Task: estimate the DFT (PBEsol) result for tetragonal Lu₂CuGa₈ (P4/mmm) (remark: doubtful: it includes the strain energy of another functional's geometry).
Answer: formation energy -0.41 eV per atom

Task: estimate the GLLB-SC result for rhombohedral HgPtF₆ (R3̄m) (remark: doubtful).
Answer: hole mass (harmonic mean over directions) 4.819 m_e

Q: What does PET-MAD-S 1.6 (machine-learned potential) give for trigonal GeSi₂ (P3̄m1) (-2.4% uniaxial deformation along [11̄00])?
A: The lowest optical phonon at the zone centre (negative if imaginary) is 76.63 cm⁻¹.

Task: estimate the DFT (PBE) result for Ti4Co7Ge6 (Im-3m).
Answer: lattice constant a 7.658 Å

Task: estimate the SevenNet-l3i5 (machine-learned potential) result for rhombohedral LiAlSn₂O₆ (R3).
Answer: volume 10.9 Å³ per atom

Q: What does MACE-MPA-0 (machine-learned potential) give for orthorhombic In₂GaP₃ (Imm2) (remark: without LO-TO splitting)?
A: The highest zone-center phonon is 332 cm⁻¹.

Task: estimate the DFT (PBEsol) result for rhombohedral In₃Al₄P₃As₄ (R3m) (-1.6% uniaxial deformation along [0001]).
Answer: volume 23.7 Å³ per atom

Task: estimate the HSE06@PBE result for tetragonal PbCd₂F₆ (I4/mmm) ((001) biaxial strain, ε = +3%).
Answer: computed smallest direct gap 4.667 eV

Q: What does AM05 give for C14 Laves phase TiFe₂ (P6₃/mmc) ((0001) biaxial strain, ε = -3%)?
A: The magnetic moment is 0.30 μB per atom.

Task: estimate the HSE06@PBE result for monoclinic Ge₂SiN₄ (Pm).
Answer: computed band gap 4.68 eV

Q: What does DFT-LDA give for trigonal Al₃PAs₂ (P3m1) (remark: without LO-TO splitting)?
A: The highest zone-center phonon is 433 cm⁻¹.

Q: What does DFT (r2SCAN) give for orthorhombic TaTi₃Si₂Ge₂ (Pmmm)?
A: The computed band gap is 0.00 eV.